First-principles data

compound & case & method & remark & polar emission angle of HfO$_{2}$ on clearing the surface [deg] & in-plane centre-of-mass kinetic energy of the HfO$_{2}$ group as it comes free [eV] & internal (rotational + vibrational) kinetic energy of the ejected HfO$_{2}$ as it comes clear [eV] & slab kinetic energy as HfO$_{2}$ clears the surface [eV] & max. displacement in the slab as the HfO$_{2}$ group gets clear [Å] \\
\hline
bare monoclinic HfO2(-111) & recoil ejection of Hf from the surface, kick 25° from the outward normal at a random open azimuth to the Hf atom, which has 6 Hf-O bonds to the surface and lies 0.91 Å below the highest atom, 1.31 nm² cell at 0 K, one trajectory after a recoil of 28.91 eV & r2SCAN molecular dynamics & may be off, as the trajectory didn't conserve energy well & 64 & 3.06 & 1.53 & 3.84 & 3.91 \\